First-principles data

At the r2SCAN+rVV10 level, the band of the rock of NH2 bonded to Si (4 modes per cell) at the reacting site after the step N-H* + HfCl4 → N-HfCl3* + HCl on α-cristobalite SiO2(101) with a surface NH2 density of 4.9 nm⁻² (1.6 nm² surface cell) (remark: not checked against measurements; one of several forms of this termination; the product may have lower forms; less sure, as it couples to atoms that were held) shows an out-of-plane IR intensity per cell of 8.4 km/mol.
At the PBEsol level, the band of the Si-Si stretch of SiH3 bonded to Si (mixed with the motion of the slab's own bonds; one mode per cell) at the reacting site after the step SiH4(g) → SiH3* + H* (at two bonded surface atoms (bare Si and bare Si)) on Si(110) covered with hydrogen except at the reacting site (1.3 nm² surface cell) (remark: not checked against measurements; the product may have lower forms; less sure, as it couples to atoms that were held; rough, from few k-points) shows an infrared intensity per cell, sum of the two in-plane polarizations of 10 km/mol.